Simulation summary

Q: What does DFT-r2SCAN give for a Zn atom (bonded to 4 O; 2.60 Å from the defect) at interstitial H (charge +1; as a hydroxyl; nearest metals Zn at 2.5 Å, Zn at 2.6 Å, Zn at 2.6 Å, In at 2.7 Å and In at 3.2 Å) in InGaZnO4 in a low-density amorphous state at 5.24 g/cm³ (remark: not checked against measurements; a learned potential made the glass; includes a lasting rearrangement of the glass; without the cell's charged background, about 0.2 eV higher per unit of positive charge; with the core hole its sign may differ)?
A: The ΔE_B(Zn 1s, initial state) with respect to the pristine-film Zn average is -0.12 eV and the initial-state chemical shift of the Zn 1s XPS binding energy from the same atom's defect-free value is 0.23 eV.